Crystal & Case & Method & Remark & Result \\
\hline
Li substituted at the Ta position in non-crystalline Ta$_2$N & sample mean, one value per site & DFT-r2SCAN & not checked against measurements; a learned potential made the glass; sites were chosen for an easy hop of the host's atom & attractive interaction energy with a neighbouring Ta vacancy (negative if repulsive) 0.31 eV \\
Al substituted at the Ta position in non-crystalline Ta$_2$N & sample mean, one value per site & RPBE on r2SCAN geometries & not checked against measurements; a learned potential made the glass; sites were chosen for an easy hop of the host's atom & attractive interaction energy with a neighbouring Ta vacancy (negative if repulsive) 0.06 eV; E$_m$ (hop into adjacent Ta vacancy) 0.34 eV; ΔQ relative to Ta self-diffusion (ΔE$_m$ − E$_b$, vacancy mechanism, E$_b$ > 0 for attraction) -0.50 eV \\
Ag substituted at the Ta position in non-crystalline Ru$_{37}$Ta$_{37}$N$_{26}$ & sample mean, one value per site & PBEsol on r2SCAN geometries & not checked against measurements; a learned potential made the glass; some hops differ from the host atom's; only 2 sites gave a value; sites were chosen for an easy hop of the host's atom & attractive interaction energy with a neighbouring Ta vacancy (negative if repulsive) -0.40 eV; ΔQ relative to Ta self-diffusion (ΔE$_m$ − E$_b$, vacancy mechanism, E$_b$ > 0 for attraction) -0.91 eV \\
Mg substituted at the Ta position in non-crystalline Ta$_{50}$N$_{32}$O$_{18}$ & sample mean, one value per site & RPBE on r2SCAN geometries & not checked against measurements; a learned potential made the glass; sites were chosen for an easy hop of the host's atom & attractive interaction energy with a neighbouring Ta vacancy (negative if repulsive) 0.22 eV \\
Ti substituted at the Ta position in non-crystalline Ta$_{75}$Si$_{25}$ & sample mean, one value per site & PBEsol on r2SCAN geometries & not checked against measurements; a learned potential made the glass; sites were chosen for an easy hop of the host's atom & attractive interaction energy with a neighbouring Ta vacancy (negative if repulsive) 0.03 eV; E$_m$ (hop into adjacent Ta vacancy) 0.30 eV; ΔQ relative to Ta self-diffusion (ΔE$_m$ − E$_b$, vacancy mechanism, E$_b$ > 0 for attraction) -0.16 eV \\
Au substituted at the Ta position in non-crystalline Ru$_{50}$Ta$_{50}$ & sample mean, one value per site & PBEsol on r2SCAN geometries & not checked against measurements; a learned potential made the glass; only 2 sites gave a value; sites were chosen for an easy hop of the host's atom & attractive interaction energy with a neighbouring Ta vacancy (negative if repulsive) 0.08 eV; E$_m$ (hop into adjacent Ta vacancy) 0.76 eV \\
Mo on Ta's site in amorphous Ta4N & mean over sites & RPBE on r2SCAN geometries & not checked against measurements; a learned potential made the glass; some hops differ from the host atom's; sites were chosen for an easy hop of the host's atom & attractive interaction energy with a neighbouring Ta vacancy (negative if repulsive) -0.14 eV; ΔQ relative to Ta self-diffusion (ΔE$_m$ − E$_b$, vacancy mechanism, E$_b$ > 0 for attraction) 0.40 eV \\
W substituted at the Ta position in non-crystalline Ta$_{75}$Si$_{25}$ & sample mean, one value per site & DFT-r2SCAN & not checked against measurements; a learned potential made the glass; sites were chosen for an easy hop of the host's atom & attractive interaction energy with a neighbouring Ta vacancy (negative if repulsive) -0.12 eV; E$_m$ (hop into adjacent Ta vacancy) 0.99 eV; ΔQ relative to Ta self-diffusion (ΔE$_m$ − E$_b$, vacancy mechanism, E$_b$ > 0 for attraction) 0.63 eV \\
Al substituted at the Ta position in non-crystalline TaN & sample mean, one value per site & DFT-r2SCAN & not checked against measurements; a learned potential made the glass; some hops don't start from their lowest state; sites were chosen for an easy hop of the host's atom & attractive interaction energy with a neighbouring Ta vacancy (negative if repulsive) 0.21 eV; ΔQ relative to Ta self-diffusion (ΔE$_m$ − E$_b$, vacancy mechanism, E$_b$ > 0 for attraction) -1.57 eV \\
Sn substituted at the Ta position in non-crystalline Ta$_{36}$Si$_{14}$N$_{50}$ & sample mean, one value per site & DFT-r2SCAN & not checked against measurements; a learned potential made the glass; some hops don't start from their lowest state; the glass settled further at some sites; only 1 site gave a value; sites were chosen for an easy hop of the host's atom & attractive interaction energy with a neighbouring Ta vacancy (negative if repulsive) 0.85 eV \\
Ir on Ta's site in amorphous Ru50Ta50 & mean over sites & DFT-r2SCAN & not checked against measurements; a learned potential made the glass; only 1 site gave a value; sites were chosen for an easy hop of the host's atom & attractive interaction energy with a neighbouring Ta vacancy (negative if repulsive) 0.03 eV \\
Hf substituted at the Ta position in non-crystalline TaN & sample mean, one value per site & PBEsol on r2SCAN geometries & not checked against measurements; a learned potential made the glass; some hops don't start from their lowest state; sites were chosen for an easy hop of the host's atom & attractive interaction energy with a neighbouring Ta vacancy (negative if repulsive) 0.14 eV; E$_m$ (hop into adjacent Ta vacancy) 1.08 eV; ΔQ relative to Ta self-diffusion (ΔE$_m$ − E$_b$, vacancy mechanism, E$_b$ > 0 for attraction) -0.68 eV \\
W substituted at the Ta position in non-crystalline Ir$_{45}$Ta$_{55}$ & sample mean, one value per site & RPBE on r2SCAN geometries & not checked against measurements; a learned potential made the glass; only 2 sites gave a value; sites were chosen for an easy hop of the host's atom & attractive interaction energy with a neighbouring Ta vacancy (negative if repulsive) -0.52 eV; E$_m$ (hop into adjacent Ta vacancy) 0.97 eV \\
Ru substituted at the Ta position in non-crystalline Ta$_{75}$Si$_{25}$ & sample mean, one value per site & PBEsol on r2SCAN geometries & not checked against measurements; a learned potential made the glass; sites were chosen for an easy hop of the host's atom & attractive interaction energy with a neighbouring Ta vacancy (negative if repulsive) -0.05 eV; E$_m$ (hop into adjacent Ta vacancy) 1.09 eV; ΔQ relative to Ta self-diffusion (ΔE$_m$ − E$_b$, vacancy mechanism, E$_b$ > 0 for attraction) 0.74 eV \\
Ir substituted at the Ta position in non-crystalline Ta$_2$N & sample mean, one value per site & PBEsol on r2SCAN geometries & not checked against measurements; a learned potential made the glass; some hops don't start from their lowest state; some hops differ from the host atom's; only 2 sites gave a value; sites were chosen for an easy hop of the host's atom & attractive interaction energy with a neighbouring Ta vacancy (negative if repulsive) 0.38 eV \\
Al substituted at the Ta position in non-crystalline Ta$_{36}$Si$_{14}$N$_{50}$ & sample mean, one value per site & DFT-r2SCAN & not checked against measurements; a learned potential made the glass; some hops don't start from their lowest state; only 1 site gave a value; sites were chosen for an easy hop of the host's atom & attractive interaction energy with a neighbouring Ta vacancy (negative if repulsive) -0.48 eV; E$_m$ (hop into adjacent Ta vacancy) 0.19 eV; ΔQ relative to Ta self-diffusion (ΔE$_m$ − E$_b$, vacancy mechanism, E$_b$ > 0 for attraction) -0.34 eV \\
Zr substituted at the Ta position in non-crystalline Ru$_{50}$Ta$_{50}$ & sample mean, one value per site & DFT-r2SCAN & not checked against measurements; a learned potential made the glass; only 2 sites gave a value; sites were chosen for an easy hop of the host's atom & attractive interaction energy with a neighbouring Ta vacancy (negative if repulsive) 0.28 eV; E$_m$ (hop into adjacent Ta vacancy) 0.49 eV \\
Hf on Ta's site in amorphous Ru50Ta50 & mean over sites & DFT-r2SCAN & not checked against measurements; a learned potential made the glass; only 2 sites gave a value; sites were chosen for an easy hop of the host's atom & attractive interaction energy with a neighbouring Ta vacancy (negative if repulsive) 0.21 eV; E$_m$ (hop into adjacent Ta vacancy) 0.57 eV \\
Mg substituted at the Ta position in non-crystalline Ru$_{50}$Ta$_{50}$ & sample mean, one value per site & PBEsol on r2SCAN geometries & not checked against measurements; a learned potential made the glass; only 2 sites gave a value; sites were chosen for an easy hop of the host's atom & attractive interaction energy with a neighbouring Ta vacancy (negative if repulsive) 0.09 eV; E$_m$ (hop into adjacent Ta vacancy) 0.12 eV \\
Na substituted at the Ta position in non-crystalline Ta$_2$N & sample mean, one value per site & PBEsol on r2SCAN geometries & not checked against measurements; a learned potential made the glass; only 1 site gave a value; sites were chosen for an easy hop of the host's atom & attractive interaction energy with a neighbouring Ta vacancy (negative if repulsive) 1.77 eV \\
Ga substituted at the Ta position in non-crystalline Ta$_2$N & sample mean, one value per site & RPBE on r2SCAN geometries & not checked against measurements; a learned potential made the glass; only 1 site gave a value; sites were chosen for an easy hop of the host's atom & attractive interaction energy with a neighbouring Ta vacancy (negative if repulsive) 0.38 eV; E$_m$ (hop into adjacent Ta vacancy) 0.41 eV; ΔQ relative to Ta self-diffusion (ΔE$_m$ − E$_b$, vacancy mechanism, E$_b$ > 0 for attraction) -0.68 eV \\
Si on Ta's site in amorphous TaN & mean over sites & PBEsol on r2SCAN geometries & not checked against measurements; a learned potential made the glass; some hops don't start from their lowest state; sites were chosen for an easy hop of the host's atom & attractive interaction energy with a neighbouring Ta vacancy (negative if repulsive) 0.31 eV; E$_m$ (hop into adjacent Ta vacancy) 0.50 eV; ΔQ relative to Ta self-diffusion (ΔE$_m$ − E$_b$, vacancy mechanism, E$_b$ > 0 for attraction) -1.45 eV \\
Au substituted at the Ta position in non-crystalline Ta$_4$N$_5$ & sample mean, one value per site & RPBE on r2SCAN geometries & not checked against measurements; a learned potential made the glass; some hops differ from the host atom's; only 2 sites gave a value; sites were chosen for an easy hop of the host's atom & attractive interaction energy with a neighbouring Ta vacancy (negative if repulsive) -0.71 eV \\
Cu substituted at the Ta position in non-crystalline TaN & sample mean, one value per site & DFT-r2SCAN & not checked against measurements; a learned potential made the glass; some hops differ from the host atom's; only 1 site gave a value; sites were chosen for an easy hop of the host's atom & attractive interaction energy with a neighbouring Ta vacancy (negative if repulsive) 0.13 eV \\